First-principles data

According to DFT (r2SCAN), Sr2CaHg3 [P-3m1] (remark: doubtful: it includes the strain energy of another functional's geometry) has an enthalpy of mixing ΔH$_{mix}$ from the Pm$\bar{3}$m end members SrHg and CaHg of 11.60 meV/atom.